{"formula": "C6H6N4O2", "sg": "#2", "case": "under biaxial strain of +1% in the (100) plane", "xc": "HSE06+D3(BJ)", "remark": "doubtful", "conduction-band effective mass [m₀]": 2.31}
{"formula": "Sr2CaB2Se6", "sg": "#12", "xc": "DFT (PBEsol)", "conduction-band effective mass [m₀]": 0.86}
{"formula": "C6H4F8N2O6", "sg": "#2", "case": "at 2 GPa", "xc": "rVV10", "remark": "doubtful: the cell isn't fully relaxed", "conduction-band effective mass [m₀]": 5.20}
{"formula": "CsKNa2Cd4P4", "sg": "#107", "xc": "r2SCAN meta-GGA", "conduction-band effective mass [m₀]": 0.12}
{"formula": "Mg5SnS4Te2", "sg": "P3m1", "xc": "DFT (PBEsol)", "conduction-band effective mass [m₀]": 0.95}
{"formula": "strontium metaborate (SrB2O4)", "sg": "#66", "xc": "SCAN", "conduction-band effective mass [m₀]": 0.86}
{"formula": "wurtzite-derived Zn2PN3", "case": "+2.4% axial strain along [100] at fixed cross-section", "xc": "HSE06 hybrid DFT", "conduction-band effective mass [m₀]": 0.33}
{"formula": "InGa2BAs4", "sg": "P-4m2", "xc": "DFT-LDA", "remark": "doubtful: the gap is so narrow that the bands may be inverted", "conduction-band effective mass [m₀]": 0.03}
{"formula": "Pb2ZrSnO6", "sg": "#25", "xc": "DFT (PBEsol)", "conduction-band effective mass [m₀]": 0.35}
{"formula": "Li7TaO6", "sg": "#146", "case": "[11-20], [1-100] shear strain component = +3%", "xc": "DFT (PBEsol)", "remark": "doubtful", "conduction-band effective mass [m₀]": 2.54}
{"formula": "RaAgSF", "sg": "#129", "case": "+3% axial strain along [001] at fixed cross-section", "xc": "HSE06 hybrid DFT", "conduction-band effective mass [m₀]": 0.29}
{"formula": "magnesium telluride (MgTe)", "sg": "#216", "xc": "r2SCAN meta-GGA", "conduction-band effective mass [m₀]": 0.19}